Calculated properties

Crystal & Space group & System & Functional & Remark & Result \\
\hline
the reaction HfCpCl3(g) + SiHCl3(g) + 5 H2(g) → HfSi(s) + 5/2 C2H4(g) + 6 HCl(g) & - & - & rev-vdW-DF2 & this method missed its lab check, putting depositions too far uphill & electronic reaction energy 6.05 eV; reaction free energy with each gas at 1 bar (200 °C) 5.00 eV; reaction free energy with each gas at 1 bar (300 °C) 4.71 eV; reaction free energy with each gas at 1 bar (400 °C) 4.44 eV \\
reaction Ir(MeCp)* + O* → Ir(cyclo[C(CH2)CHCHCHCH])* + OH* on Ir(211) & - & - & harmonic transition-state theory on optB88-vdW//rev-vdW-DF2 & the same calculation in rev-vdW-DF2 missed its lab check on barriers; an adsorbate's ring lies on the surface, and has nearly left its metal & log10 of the backward rate constant in s⁻¹ (300 °C, per site at unit coverages) -0.4 \\
rhombohedral diantimony tritelluride & R3̄m & Rh substitutional on Sb, atoms exchanged with reservoirs of the pure elements & HSE06 & an unsure finite-size correction; a hybrid suits this metal reservoir poorly; not checked against measurements & formation energy with Fermi level in mid gap -0.81 eV; most stable charge with Fermi level in mid gap 0.00 e; formation energy with Fermi level at valence band top (charge 0) -0.81 eV \\
2H-molybdenum(IV) selenide & - & Sr substitutional on Mo & r2SCAN+rVV10 & - & distance from the Sr atom to its nearest neighbour, Se (charge 0) 2.76 Å; displacement of the Sr atom from the lattice site (charge 0) 0.23 Å \\
wurtzite Al₀.₆₇Sc₀.₃₃N(0001) capacitor with short-circuited Pt(111) electrodes & - & 8 cation planes thick, ordered alloy with zigzag chains of the rarer cation, fcc Pt strained to fit the film, abrupt single-domain model, with 1 N removed and 1 O added for each outermost cation at its top interface & RPBE on r2SCAN+rVV10 geometries & not checked against measurements & energy difference between the polarities (polarized up minus down) 0.53 J/m² \\
amorphous In-Ga-Zn oxide (In:Ga:Zn = 1:2:1) & - & O atom (bonded to 2 In and 2 Zn; 2.72 Å from the defect) at an O vacancy (charge 0; the missing O was bonded to 1 In, 1 Ga and 1 Zn; nearest metals In at 1.3 Å, Ga at 1.7 Å, Zn at 3.2 Å, In at 3.4 Å and Zn at 3.5 Å) & r2SCAN & such values missed their lab check; a learned potential made the glass; includes a lasting rearrangement of the glass; the sign means little, as η is near 1 & quadrupole coupling C_Q of ¹⁷O 3.59 MHz; field-gradient asymmetry η 0.90 \\
(101) surface of α-cristobalite SiO₂ with 4.9 Q³ silanols/nm² & - & band of the antisymmetric Si-O stretch of O bonded to two Si (one mode per cell) at the reacting site after the step O-SiMe3* + Si2Cl6 → O-Si(SiCl3)Cl2* + SiMe3Cl (earlier: SiMe3(NMe2) binds at O-H and loses NMe2 as HNMe2; SiCl3 = trichlorosilyl), 1.6 nm² surface cell & r2SCAN+rVV10 & such values missed their lab check in r2SCAN+rVV10; the product may have lower forms & harmonic wavenumber 1119 cm-1; harmonic wavenumber with D in place of H 1118 cm-1 \\
hafnium(IV) carbide & Fm3̄m & migration of the Ge interstitial & PBEsol on r2SCAN geometries & not checked against measurements & migration barrier (in all three dimensions) 3.26 eV; solution energy at the highest saddle (against bulk Ge) 9.61 eV; energy of the true interstitial above the lowest form, where it takes a host atom's site 1.38 eV; migration barrier as a true interstitial, never resting on a host atom's site 1.88 eV \\
anatase TiO2 & I41/amd & Mn on Ti's site, net spin 4 μB at charge -1 and 5 μB at charge -2 & HSE06 & - & mass-weighted displacement ΔQ between the charge states (-1/-2) 2.40 amu^½ Å; largest displacement of an atom between the charge states (-1/-2) 0.31 Å \\
Ta₄N₃ & I4/mmm & migration of the Cu interstitial, vacancy-ordered rock-salt structure & r2SCAN & - & Bader charge of Cu (in the lowest state) -1.25 e; magnetic moment of Cu (in the lowest state) 0 μB; relaxation volume (in the lowest state) 11.3 Å³; shortest Cu-Ta distance (in the lowest state) 2.30 Å \\
bare β-Ga2O3(010) & - & ordered monolayer of the amine C8H19N (R-NH2 → RNH2*, R = octyl), 4.37 molecules per nm², 3 per cell & r2SCAN+rVV10 on rev-vdW-DF2 geometries & not checked against measurements; the uncoated surface has a lower, rebuilt form; includes a rearrangement of the surface & reaction energy per molecule (from the uncoated surface and the gas, negative if favourable) -2.30 eV \\
hydroxylated (0001) surface of hexagonal La₂O₃ with 10.0 OH groups per nm² & - & reaction O-H* + ZnEt2 → O-ZnEt* + C2H6 (first ligand exchange), 1.20 nm² supercell & r2SCAN+rVV10 & - & H-C distance at the transition state (a bond that the reaction forms) 1.54 Å; Zn-O distance at the transition state (a bond that the reaction forms) 1.98 Å; O-H distance at the transition state (a bond that the reaction breaks) 1.16 Å; Zn-C distance at the transition state (a bond that the reaction breaks) 2.52 Å; lower bound on the transition state's imaginary frequency 857 cm-1 \\